a mean-field microkinetic model on optB88-vdW//rev-vdW-DF2 (worse than guessing on published processes) predicts that thermal ALD of NbSi2 on Si-terminated NbSi2(10-12) from NbCp(CO)4, then SiH4 (doses: 10 Pa for 2 s then 100 Pa for 10 s, with 5 s purges) (remark: this model missed its lab check; the model has no sink for the precursor's carbon, so any that stays limits growth; saturation is unsure, as dense layers rebuild the surface; no growth of NbSi2, with solid SiC favoured; that may be false, as this functional puts deposition too far uphill) has a net growth per cycle of niobium at a deposition temperature of 100 °C of 0.00 atoms/nm², a net growth per cycle of silicon at a deposition temperature of 100 °C of 0.00 atoms/nm², a net growth per cycle of niobium at a deposition temperature of 200 °C of 0.00 atoms/nm², a net growth per cycle of silicon at a deposition temperature of 200 °C of 0.00 atoms/nm², a net growth per cycle of niobium at a deposition temperature of 300 °C of 0.00 atoms/nm² and a net growth per cycle of silicon at a deposition temperature of 300 °C of 0.00 atoms/nm².